Computed values

Task: estimate the transition-state theory on rev-vdW-DF2//r2SCAN+rVV10 result for dimethylbis(methylcyclopentadienyl)hafnium adsorbed on a full inhibitor layer of aniline (bound by aniline + OH* → C6H6N* + H2O; 4.2 per nm²) on amorphous HfO2 with 6.7 OH per nm² (1.19 nm² cell) (remark: not checked against measurements; crowded by its periodic images; one patch of a glass that a learned potential made; with estimated vibrations).
Answer: log10 of the rate constant of molecular desorption in s⁻¹ (150 °C) 12.1